{"formula": "amorphous InGaZnO4 of low density (5.53 g/cm³)", "case": "O atom (bonded to 1 In, 1 Ga and 2 Zn; 3.47 Å from the defect) at interstitial H (charge +1; as a hydroxyl; nearest metals Ga at 2.3 Å, Zn at 2.6 Å, Zn at 2.7 Å, Ga at 2.9 Å and In at 3.1 Å)", "xc": "r2SCAN", "remark": "such values missed their lab check; a learned potential made the glass", "¹⁷O NMR quadrupolar coupling parameter C_Q [MHz]": 3.49, "electric field gradient asymmetry parameter": 0.42}